DFT results

| compound | symmetry | method | result |
|---|---|---|---|
| zirconium titanium nitride (ZrTi₃N₄) | Cmmm | DFT-r2SCAN | resistivity × MFP, worst axis 7.17 ×10⁻¹⁶ Ω m² |
| Ba-Cu-Zn-Ga compound Ba₂CuZn₄Ga₃ | P4̄m2 | DFT-r2SCAN | position of the reflectivity dip 420 nm; reflectance at the local minimum of the reflection spectrum 50 % |
| Pd-Ag-Bi compound Pd₁₄AgBi | P4/mmm | DFT-r2SCAN | calculated band-gap energy 0.00 eV |
| copper aluminum telluride (Cu₃AlTe₄) | P4̄3m | DFT-r2SCAN | distance between the nearest copper and tellurium atoms 2.58 Å; distance between the nearest aluminum and tellurium atoms 2.68 Å |
| In₂TeSe₄ | I4/m | r2SCAN+rVV10 | mean atoms-in-molecules (AIM) charge on In 1.14 e; mean atoms-in-molecules (AIM) charge on Te 0.43 e; mean atoms-in-molecules (AIM) charge on Se -0.68 e |
| Ti-Ta-Co compound Ti₂TaCo₃ | P4/mmm | DFT-r2SCAN | magnetic moment per atom 0.62 μB per atom |
| Nb12NiIn3 | Pmmm | DFT-r2SCAN | average volume of niobium atoms by Bader partitioning 17.6 Å^3; average volume of nickel atoms by Bader partitioning 16.6 Å^3; average volume of indium atoms by Bader partitioning 20.6 Å^3 |
| La-Ir-Au-Al compound La₂IrAu₃Al₄ | P4̄m2 | DFT-r2SCAN | intensity reflection coefficient at 450 nm 51 %; intensity reflection coefficient at 550 nm 50 %; intensity reflection coefficient at 633 nm 53 %; intensity reflection coefficient at 650 nm 55 % |
| Mg-Hf-Zn compound MgHfZn₃ | Cmcm | DFT-r2SCAN | Fermi-level density of states g(EF) in the presence of SOC 0.47 per eV per atom; binding energy per atom relative to free atoms (SOC included) 2.63 eV per atom |
| K2NbBrCl6 | P1 | r2SCAN+rVV10 | energy offset between the first and second valence bands 0.21 eV |
| Ca-Y-Pt compound CaYPt₂ | P4/mmm | DFT-r2SCAN | distance between the nearest yttrium and platinum atoms 2.95 Å; distance between the nearest calcium and platinum atoms 3.09 Å |
| NH₄Li₂Be₂F₇ | Pnma | r2SCAN+SOC | r²SCAN bandgap including SOC 8.15 eV |